DFT results

We ran HSE06 on interstitial H near the pseudomorphic Al$_{0.25}$Ga$_{0.75}$N/GaN(0001) interface (N-face (000-1) GaN/Al$_{0.25}$Ga$_{0.75}$N interface 2, 2.5 Å on the GaN side, bonded to 1 N in charge state +1, to 3 Ga in charge state -1) (remark: one site in one model; a metastable level; this method missed its lab check) and found that its trap energy E$_{T}$ − E$_{v}$ in GaN band-edge reference, vertical transition 0 → -1 is 3.08 eV, its E(q = -1, geometry of q = 0) − E(q = -1, relaxed geometry) is 1.07 eV, its trap energy E$_{T}$ − E$_{v}$ in GaN band-edge reference, vertical transition -1 → 0 is 1.12 eV, its E(q = 0, geometry of q = -1) − E(q = 0, relaxed geometry) is 0.89 eV and its 1D configuration coordinate offset ΔQ, charge states 0/-1 is 2.1 amu^½ Å.